At the PBE0-D3(BJ)//ωB97X-D3(BJ) level, the gas-phase abstraction reaction of Zn(C2H5)2 with CH3 to give Zn(CH3CH)(C2H5) and CH4 (remark: the same calculation in ωB97M-V missed its lab check on activation energies) shows an activation enthalpy at 298 K (from separated reactants, doublet path) of 25.9 kJ/mol.

According to PW6B95-D3(BJ)//ωB97X-D3(BJ), MoOCl3 + SiH4 → MoO(SiH3)Cl2 + HCl (silylation, gas phase) (remark: not checked against measurements) has an activation enthalpy at 298 K (from separated reactants, doublet path) of 102.9 kJ/mol.

At the ωB97M-V//ωB97X-D3(BJ) level, SiHCl3 + SiH4 → SiH3SiHCl2 + HCl (silylation, gas phase) (remark: not checked against measurements) shows an activation enthalpy at 298 K (from separated reactants, singlet path) of 255.6 kJ/mol.

At the ωB97M(2)//PBE0-D3(BJ) level, the gas-phase reaction B(OEt)3 → BH(OEt)2 + MeCHO (remark: not checked against measurements) shows an activation enthalpy at 298 K (one step) of 288.5 kJ/mol.

According to PW6B95-D3(BJ)//ωB97X-D3(BJ), the gas-phase reaction Hf(CH3)2Cp2 + B(OH)(OSiH3)2 → Hf(OB(OSiH3)2)(CH3)Cp2 + CH4 (second reactant: a molecular model of boron's hydroxyl; surface modeled: silica) (remark: not checked against measurements) has an activation enthalpy at 298 K (from separated reactants, singlet path) of 14.8 kJ/mol.

According to PBE0-D3(BJ), the gas-phase reaction AlH2(nPr) → AlH3 + propene (remark: the same calculation in ωB97M-V missed its lab check; the saddle lies below the separated products) has an activation enthalpy at 298 K (one step) of 97.4 kJ/mol and an activation entropy at 298 K and 1 bar (one step) of -19 J/(mol K).

According to PBE0-D3(BJ), the gas-phase reaction NiHCl → Ni + HCl (remark: not checked against measurements; the saddle lies below the separated products) has an activation enthalpy at 298 K (one step) of 156.7 kJ/mol and an activation entropy at 298 K and 1 bar (one step) of 0 J/(mol K).

According to r²SCAN-D4//PBE0-D3(BJ), the gas-phase reaction IrCp(chd) + NH3 → Ir(NH2)(chd) + CpH (chd: 1,3-cyclohexadiene) (remark: not checked against measurements; the saddle lies below the separated products; the barrier from the reactants' complex may be much higher) has an activation enthalpy at 298 K (one step, from separated reactants) of 127.1 kJ/mol.

According to ωB97M(2)//PBE0-D3(BJ), the gas-phase reaction AlH2(OtBu) → AlH + tBuOH (remark: not checked against measurements) has an activation enthalpy at 298 K (one step) of 296.4 kJ/mol.

According to RPBE//PBE0-D3(BJ), the gas-phase reaction Co(iPr-amd)2 → Co(iPr-amd)(CH3) + CH3CH(CH3)NC(CH3)NCHCH3 (iPr-amd: N,N'-diisopropylacetamidinate) (remark: the same calculation in ωB97M-V missed its lab check on main-group barriers) has an activation enthalpy at 298 K (one step) of 214.3 kJ/mol.

At the r²SCAN-D4//ωB97X-D3(BJ) level, the gas-phase reaction H2O + Si(OCH3)(OSiH3)3 → CH3OH + Si(OH)(OSiH3)3 (second reactant: a molecular model of a methoxy group; surface modeled: silica) (remark: not checked against measurements) shows an activation enthalpy at 298 K (from separated reactants, singlet path) of 71.7 kJ/mol.

According to PBE0-D3(BJ)//ωB97X-D3(BJ), the gas-phase reaction MoOF4 + cyclo[NHSiH2NHSiH2] → MoO(NHSiH2NHSiH2F)F3 (second reactant: a molecular model of a silazane ring of two Si; surface modeled: silicon nitride) (remark: not checked against measurements; a structure keeps a stray imaginary mode) has an activation enthalpy at 298 K (from separated reactants, singlet path) of -37.4 kJ/mol.